With r2SCAN+rVV10, we obtain for FrRb$_3$TeSe (No. 24) an energy of mixing ΔE$_{mix}$ (reference states: FrRb$_3$Te$_2$ and FrRb$_3$Se$_2$, both in space group P$\bar{4}$m2) of 5.215 meV/atom.